DFT results

Compound  Symmetry  System  Theory  Remark  Result
4H-SiC  P63mc  Si on C's site next to interstitial F, on the hexagonal site of C, net spin 0 μB at charge +1 and 1 μB at charge 0, in a metastable form at charge +1  HSE06  one charge is never the lowest (negative U)  mass-weighted displacement ΔQ between the charge states (+1/0) 5.59 amu^½ Å; largest displacement of an atom between the charge states (+1/0) 0.93 Å
As vacancy near the HfO2/In-terminated InAs(001) interface  -  8.1 Å into the InAs from interface 1, the upper cation-terminated (001) face of InAs against HfO2, site bonded to 4 In  HSE06  one site in one model; this method missed its lab check; includes rebonding  mass-weighted displacement ΔQ between the charge states (+3/+1) 19.4 amu^½ Å
monoclinic zirconium(IV) oxide  P21/c  point defect Pb_Zr, M_tot = 1 μ_B at q = +1, M_tot = 0 μ_B at q = 0  DD-r2SCAN  -  mass-weighted displacement ΔQ between the charge states (+1/0) 2.73 amu^½ Å; largest displacement of an atom between the charge states (+1/0) 0.22 Å
sinoite (disilicon dinitride oxide)  -  point defect Sb_Si, M_tot = 0 μ_B at q = -1, M_tot = 1 μ_B at q = -2  DD-r2SCAN  one charge is never the lowest (negative U); the same atoms are lower as another defect  mass-weighted displacement ΔQ between the charge states (-1/-2) 4.86 amu^½ Å; largest displacement of an atom between the charge states (-1/-2) 0.57 Å
monoclinic hafnium(IV) oxide  -  N_O–N_O complex, first O site 3-coordinate by Hf, mean 2.08 Å, second O site 3-coordinate by Hf, mean 2.08 Å, spin-only moments 1 μB (charge +1) and 0 μB (charge 0)  r2SCAN  it has rearranged away from the named sites; one charge is never the lowest (negative U)  mass-weighted displacement ΔQ between the charge states (+1/0) 4.68 amu^½ Å; largest displacement of an atom between the charge states (+1/0) 0.43 Å
α-gallium mononitride  -  V_N–O_N complex, M_tot = 1 μ_B at q = +1, M_tot = 0 μ_B at q = 0  HSE06  -  mass-weighted displacement ΔQ between the charge states (+1/0) 2.80 amu^½ Å; largest displacement of an atom between the charge states (+1/0) 0.15 Å
diamond (carbon)  -  H_i–B_C complex, M_tot = 1 μ_B at q = -1, M_tot = 0 μ_B at q = -2  r2SCAN  the pair isn't bound at some charges; one charge would lose its carrier to a band  mass-weighted displacement ΔQ between the charge states (-1/-2) 0.29 amu^½ Å; largest displacement of an atom between the charge states (-1/-2) 0.07 Å
diamond-cubic germanium  Fd-3m  V_Ge–Si_Ge complex, M_tot = 2 μ_B at q = -2, M_tot = 1 μ_B at q = -3  DD-r2SCAN  the spin is unsure; the pair isn't bound at some charges; depends on the cell's size  mass-weighted displacement ΔQ between the charge states (-2/-3) 2.18 amu^½ Å; largest displacement of an atom between the charge states (-2/-3) 0.13 Å
interstitial O near the interface of amorphous Al2O3 on amorphous In3GaZn2O8  -  1.3 Å into the amorphous Al2O3 from interface 1, bonded to 2 O at charge +2, bonded to 3 Al at charge -2  HSE06  one site in one model; includes a wider rearrangement of the stack; not converged with the cell's size; this method missed its lab check; includes rebonding  mass-weighted displacement ΔQ between the charge states (+1/0) 11.2 amu^½ Å
2H-aluminium nitride  -  V_N–Zn_Al complex, M_tot = 0 μ_B at q = 0, M_tot = 1 μ_B at q = -1  r2SCAN  -  mass-weighted displacement ΔQ between the charge states (0/-1) 1.85 amu^½ Å; largest displacement of an atom between the charge states (0/-1) 0.15 Å
cubic BAs  F-43m  vanadium (V, which isn't a vacancy) on B's site, net spin 2 μB at charge 0 and 3 μB at charge -1, in a metastable form at charge -1  HSE06  -  mass-weighted displacement ΔQ between the charge states (0/-1) 3.29 amu^½ Å; largest displacement of an atom between the charge states (0/-1) 0.26 Å
alpha-quartz silicon(IV) oxide  P3221  Mg_Si–F_O complex, M_tot = 0 μ_B at q = +1, M_tot = 1 μ_B at q = 0  r2SCAN  it has rearranged away from the named sites; the spin is unsure; one charge would lose its carrier to a band  mass-weighted displacement ΔQ between the charge states (+1/0) 13.29 amu^½ Å; largest displacement of an atom between the charge states (+1/0) 1.53 Å